Calculated properties

With HSE06 ΔSCF on r2SCAN+rVV10 geometries, we obtain for a surface Zn atom (bonded to 4 O, and to 2 O of the adsorbate; 1.2 Å below the adsorbate-free surface's top heavy atom) beside reacted acetylacetone (enol) (split into C5H7O2 (on Zn) and H (on O)) on wurtzite ZnO(101̄0) hydroxylated to 3.0 terminal and 3.0 bridging OH plus 3.0 adsorbed H₂O per nm² (coverage 0.75 × 10¹⁴ cm⁻²) (remark: its calibration, in a metal, may not carry over; other products may be lower) an E_B(Zn 2p3/2) (adsorbate-free surface E_vac = 0, calibrated to one experimental line) of 1025.95 eV.